Calculated properties

1. elementary step AlH₃Cl* + ScCl₂* → AlH₂Cl* + ScHCl₂* on Al/Sc-terminated Al₃Sc(111): RPBE//rev-vdW-DF2 (remark: this method puts whole depositions too far uphill) reaction energy E_rxn, non-interacting separate adsorbates -0.35 eV